Q: What does HSE06 give for Re on Hf's site in monoclinic HfO2 (P21/c) (net spin 0 μB at charge -3 and 1 μB at charge -4, in a metastable form at charge -3) (remark: one charge is never the lowest (negative U); a lower electronic state was found; such energies were too low in their lab check)?
A: The vertical emission energy if radiative (electron capture at charge -3) is 0.39 eV and the vertical photoionization energy (electron release from charge -4) is 2.40 eV.

Task: estimate the r2SCAN result for substitutional S on the Ir site at the maximum of the generalized stacking fault energy (GSFE) curve for 1/6[11-2] slip on the (111) plane in iridium (Fm-3m, No. 225).
Answer: Bader charge of S (on the site nearest the fault plane) -0.20 e, distance from S to its nearest atom (on the site nearest the fault plane) 2.278 Å, Bader charge of S (far from the fault) -0.19 e, distance from S to its nearest atom (far from the fault) 2.336 Å and relaxation volume (far from the fault) 2.4 Å³

Task: estimate the transition-state theory on optB88-vdW//r2SCAN+rVV10 result for the reaction O-H* + hexyne → O-(hexyne·H)* (hexyne = 3-hexyne) on TiN(111), with a full layer of O in the places of the next N, and H on one O in three (0.93 nm² cell, gas at 10 Pa) (remark: r2SCAN+rVV10 missed its lab check on sticking probabilities; a higher saddle may lie on the way; its electronic state is in doubt).
Answer: Arrhenius activation energy of the reaction from the adsorbed state (250 °C) 0.78 eV, log10 of the rate constant of the reaction from the adsorbed state in s⁻¹ (250 °C) 5.0, log10 of the reverse rate constant in s⁻¹ (250 °C) 2.2 and log10 of the forward rate per site in s⁻¹, ignoring the reverse reaction (250 °C) 0.5

Q: What does RPBE on rescaled rev-vdW-DF2 geometries give for subsurface oxygen occupying an interstitial position in Si-terminated NiSi2(111) (O coverage of 2.0 atoms/nm², most favorable site 2.58 to 5.16 Å beneath the surface) (remark: the same calculation in rev-vdW-DF2 missed its lab check on pure metals; a whole plane shifted sideways, so it may depend on the slab's size)?
A: The absorption energy (O taken from gaseous H2O minus H2, negative if exothermic) is 1.62 eV and the energy relative to O on the surface is 1.31 eV.

Task: estimate the r2SCAN result for wurtzite GaN with B on 8.33% of the cation sites ((0001) film at -1% biaxial strain, one quasi-random Ga44B4N48 cell, single domain) (remark: not checked against measurements).
Answer: piezoelectric constant e33 0.33 C/m², piezoelectric constant e31 -0.46 C/m², piezoelectric constant e15 -0.30 C/m² and piezoelectric constant e31,f of a clamped film -0.54 C/m²

Task: estimate the RPBE ΔSCF on r2SCAN+rVV10 geometries result for a C atom (in C2H5; bonded to 2 H and C, and to Si of the surface; one of 2 alike) of reacted AlEt3 (split into C2H5Al (on Co and Si) and 2 × C2H5 (on Si)) on bare CoSi2(111), ending in a Si-Co-Si trilayer (coverage 0.91 per nm²) (remark: not checked against measurements; other products may be lower).
Answer: core-level C 1s binding-energy shift (relative to C bonded to 2 H, C and Al in gaseous AlEt3, after adding the adsorbate-free surface's work function) -0.81 eV

Q: What does r2SCAN+rVV10 give for polar orthorhombic (Pca21) Hf0.5Zr0.5O2 with Ge on 6.25% of the cation sites ((111) film, +1% biaxial strain, one Hf15Zr15Ge2O64 SQS, lowest-barrier unconstrained switching path found, 32 f.u.) (remark: the saddle is unconfirmed)?
A: The volume per cation site (at the transition state) is 33.72 Å³ and the calculated band gap (at the transition state) is 4.7 eV.

Task: estimate the a collision-limit estimate on PBE0-D3(BJ) result for the gas-phase reaction [Mg(OEt)2]2 → 2 Mg(OEt)2 (remark: not checked against measurements).
Answer: log10 of an upper bound on the high-pressure rate constant in s⁻¹ (200 °C) -11.7, log10 of an upper bound on the high-pressure rate constant in s⁻¹ (300 °C) -6.2 and log10 of an upper bound on the high-pressure rate constant in s⁻¹ (400 °C) -2.3

Q: What does PBEsol give for random vacancies on the Ti sublattice of titanium aluminide (P4/mmm, No. 123) (Ti-site fraction 12%, overall site fraction 5.9/100) (remark: a cell changed shape, which a film might not allow)?
A: The typical distance from Ti to the nearest Ti is 2.79 Å, the typical distance from Ti to the nearest Al is 2.77 Å and the typical distance from Al to the nearest Al is 2.78 Å.

Task: estimate the rev-vdW-DF2 result for RuF adsorbed on Ru(0001) precovered with 23.6 B per nm² (1.02 nm² cell) (remark: the layer has a lower arrangement that the search missed; the search may have missed a lower arrangement of the layer).
Answer: net Bader charge on the adsorbate -0.57 e, work function change on adsorption -0.14 eV and highest harmonic wavenumber of the adsorbate 562 cm-1

Task: estimate the optB86b-vdW result for an antiparallel bilayer of MoS2 in AbA CbC stacking (sites lettered from the bottom, anions in capitals) (remark: not checked against measurements).
Answer: interlayer shear mode of rigid layers 16.9 cm-1 and interlayer breathing mode of rigid layers 33.7 cm-1

Task: estimate the r2SCAN result for an O atom (bonded to 2 In and 2 Zn; 2.62 Å from the defect) at an O vacancy (charge +2; the missing O was bonded to 1 In, 2 Ga and 1 Zn; nearest metals Ga at 2.2 Å, Ga at 2.2 Å, In at 2.3 Å, Zn at 2.7 Å and In at 3.3 Å) in InGaZnO4 in the amorphous state (remark: such values missed their lab check; a learned potential made the glass).
Answer: quadrupole coupling C_Q of ¹⁷O 1.52 MHz and field-gradient asymmetry η 0.81

Q: What does PBE0-D3(BJ)/SMD//B3LYP-D4 give for the aqueous cleavage of the Al-N bond of Al(OH)2(H2O)-NHAl(OH)2(H2O) (a cluster model of AlN) by NH3 (3 further explicit waters, etchant at 1 mol/L, a path on which the metal first binds the new group) (remark: this method missed its lab check; the change with temperature is unreliable; the metal has fewer neighbors than in many solids, so may react far more easily than its film; the metal may hold too few waters; ωB97M-V's barriers on metals are below measured ones; forms with a further bridge, which can be much lower, were left out)?
A: The log10 of the Eyring rate per bond in s⁻¹ (80 °C, 1 mol/L of etchant) is 2.6.

Task: estimate the PBE0-D4//rev-vdW-DF2 result for gaseous Al2Br6 in the saturated vapor over solid Al2Br6 (molecular solid, P21/c, 2 f.u. per primitive cell) (remark: the same calculation in rev-vdW-DF2 missed its lab check on differences between like compounds; melting and decomposition are ignored; a very soft mode may overstate the entropy and pressure).
Answer: mole fraction (at the temperature where the vapor pressure is 1 Torr) 1

Task: estimate the harmonic transition-state theory on rev-vdW-DF2 result for the reaction SiSiSi* → Si2* + Si* on Mo(110) (remark: this method missed its lab check on barriers; no saddle, as the path falls straight to the products).
Answer: log10 of the forward rate constant in s⁻¹ (200 °C) 6.9, log10 of the forward rate constant in s⁻¹ (300 °C) 7.9, log10 of the forward rate constant in s⁻¹ (400 °C) 8.6 and log10 of the backward rate constant in s⁻¹ (300 °C, per site at unit coverages) 6.5

Task: estimate the CCSD(T)//ωB97X-D3(BJ) result for the reaction Sb(NH2)2(g) + e⁻ → Sb(NH2)⁺(g) + NH2⁻(g) + e⁻ (remark: not checked against measurements).
Answer: thermochemical threshold energy at 0 K 9.18 eV